Simulation summary

MgO [Fm-3m], N on O's site next to interstitial H, charge -1, spin 1/2, about Cs symmetry, nucleus: O with 1 H at 1.91 Å and 6 Mg at 2.02 to 2.26 Å, 1.91 Å from the atom with the most spin, mean of 2 alike | r2SCAN on HSE06 geometries (remark: this charge is never the stable one; in a test radical the isotropic part was over 25% off the all-electron value) | ¹⁷O isotropic hyperfine coupling constant: -96.9 MHz | electron–nuclear dipolar coupling constant T for ¹⁷O (A∥ = A_iso + 2T): -21.1 MHz
monoclinic ZrO2 [P21/c], Ge on Zr's site next to Si on Zr's site, charge +1, spin 1/2, about C1 symmetry, nucleus: O with 3 Zr at 2.03 to 2.21 Å, 2.79 Å from the atom with the most spin | PBEsol on HSE06 geometries | ¹⁷O isotropic hyperfine coupling constant: -3.48 MHz | electron–nuclear dipolar coupling constant T for ¹⁷O (A∥ = A_iso + 2T): -6.17 MHz | ¹⁷O CQ: -0.52 MHz | atomic spin population (Voronoi partitioning): 0.039 electrons
beta-Ga2O3 [C2/m], S on O's site, charge +3, spin 1/2, on the O site with 3 Ga at a mean 1.91 Å, about C1 symmetry, nucleus: O with 3 Ga at 1.85 to 1.97 Å, 2.82 Å from the atom with the most spin | HSE06 (remark: this charge is never the stable one) | ¹⁷O isotropic hyperfine coupling constant: -13.5 MHz | electron–nuclear dipolar coupling constant T for ¹⁷O (A∥ = A_iso + 2T): -9.57 MHz | ¹⁷O CQ: 5.86 MHz | η: 0.38 | atomic spin population (Voronoi partitioning): 0.057 electrons | s-orbital spin population in the atom's PAW sphere: 0.002 electrons
α-Al2O3 [R-3c], interstitial Ir, charge +2, spin 1/2, about Ci symmetry, nucleus: O with 4 Al at 1.90 to 2.15 Å and 1 Ir at 2.03 Å, 2.03 Å from the atom with the most spin, mean of 4 alike | HSE06 | ¹⁷O isotropic hyperfine coupling constant: -3.80 MHz | electron–nuclear dipolar coupling constant T for ¹⁷O (A∥ = A_iso + 2T): -1.60 MHz | ¹⁷O CQ: -4.03 MHz | η: 0.60 | atomic spin population (Voronoi partitioning): 0.004 electrons | integrated p spin density inside the atomic PAW sphere: 0.002 electrons
wurtzite ZnO, substitutional Tc impurity at the Zn site, charge +3, spin 1, about C3v symmetry, nucleus: O with 3 Zn at 1.97 Å and 1 Tc at 2.11 Å, 2.11 Å from the atom with the most spin | r2SCAN on HSE06 geometries (remark: in a test radical the isotropic part was over 25% off the all-electron value) | ¹⁷O isotropic hyperfine coupling constant: 0.70 MHz | electron–nuclear dipolar coupling constant T for ¹⁷O (A∥ = A_iso + 2T): 0.85 MHz
baddeleyite-type HfO2, Mg–C complex (Mg(Hf)–C(O)), charge 0, spin 1, on the O site with 3 Hf at a mean 2.08 Å, about C1 symmetry, nucleus: O with 4 Hf at 2.10 to 2.28 Å, 2.59 Å from the atom with the most spin | r2SCAN on HSE06 geometries (remark: the ground state is unsure; in a test radical the isotropic part was over 25% off the all-electron value) | ¹⁷O isotropic hyperfine coupling constant: -14.8 MHz | electron–nuclear dipolar coupling constant T for ¹⁷O (A∥ = A_iso + 2T): -3.27 MHz
ordered Hf0.5Zr0.5O2 [Pc, #7], vacancy–La complex (v(O)–La(Zr)), polar orthorhombic phase, Hf and Zr in alternate (001) planes, charge 0, spin 1/2, on the O site with 1 Hf and 2 Zr at a mean 2.11 Å, about C1 symmetry, nucleus: O with 2 Zr at 2.13 to 2.27 Å and 2 Hf at 2.14 to 2.17 Å, 2.17 Å from the atom with the most spin | DD-PBE0 on HSE06 geometries | ¹⁷O isotropic hyperfine coupling constant: -9.71 MHz | electron–nuclear dipolar coupling constant T for ¹⁷O (A∥ = A_iso + 2T): -1.07 MHz | ¹⁷O CQ: -1.49 MHz | atomic spin population (Voronoi partitioning): 0.008 electrons
rutile TiO2 [P42/mnm], Rh on Ti's site, charge +2, spin 3/2, about C2 symmetry, nucleus: O with 1 Rh at 1.95 Å and 2 Ti at 1.96 to 1.99 Å, 1.95 Å from the atom with the most spin, mean of 2 alike | r2SCAN on HSE06 geometries (remark: the ground state is unsure; in a test radical the isotropic part was over 25% off the all-electron value) | ¹⁷O isotropic hyperfine coupling constant: -5.02 MHz | electron–nuclear dipolar coupling constant T for ¹⁷O (A∥ = A_iso + 2T): 3.95 MHz
low quartz (SiO2), Ga–Al complex (Ga(Si)–Al(Si)), charge -1, spin 1/2, about C1 symmetry, nucleus: O with 1 Al at 1.82 Å and 1 Ga at 1.90 Å, with the most spin | HSE06 | ¹⁷O isotropic hyperfine coupling constant: -47.6 MHz | electron–nuclear dipolar coupling constant T for ¹⁷O (A∥ = A_iso + 2T): -134 MHz | ¹⁷O CQ: -15.2 MHz | η: 0.38 | atomic spin population (Voronoi partitioning): 0.921 electrons | s-orbital spin population in the atom's PAW sphere: 0.013 electrons
bixbyite In2O3 [Ia-3, #206], vacancy–W complex (v(In)–W(In)), charge +1, spin 1/2, on the In site with 6 O at a mean 2.18 Å and the In site with 6 O at a mean 2.19 Å, about C1 symmetry, nucleus: O with 4 In at 2.16 to 2.22 Å, 2.66 Å from the atom with the most spin | r2SCAN on HSE06 geometries (remark: this charge is never the stable one; in a test radical the isotropic part was over 25% off the all-electron value) | ¹⁷O isotropic hyperfine coupling constant: -9.02 MHz | electron–nuclear dipolar coupling constant T for ¹⁷O (A∥ = A_iso + 2T): -13.3 MHz
HfSiO4 [I41/amd], La on Hf's site next to Y on Hf's site, charge 0, spin 1, about C1 symmetry, nucleus: O with 1 Si at 1.62 Å, 1 Hf at 2.15 Å and 1 Y at 2.60 Å, 6.67 Å from the atom with the most spin | r2SCAN on HSE06 geometries (remark: the defect's images may have set the spin's place; in a test radical the isotropic part was over 25% off the all-electron value) | ¹⁷O isotropic hyperfine coupling constant: -23.0 MHz | electron–nuclear dipolar coupling constant T for ¹⁷O (A∥ = A_iso + 2T): -30.0 MHz
cubic Y2O3 [Ia-3], Zr on Y's site next to Zr on Y's site, charge -1, spin 1/2, on the Y site with 6 O at a mean 2.28 Å and the Y site with 6 O at a mean 2.28 Å, about C1 symmetry, nucleus: O with 2 Zr at 2.16 to 2.33 Å and 2 Y at 2.27 to 2.30 Å, 2.16 Å from the atom with the most spin | DD-PBE0 on HSE06 geometries | ¹⁷O isotropic hyperfine coupling constant: -6.55 MHz | electron–nuclear dipolar coupling constant T for ¹⁷O (A∥ = A_iso + 2T): -3.64 MHz | ¹⁷O CQ: -0.83 MHz | atomic spin population (Voronoi partitioning): 0.055 electrons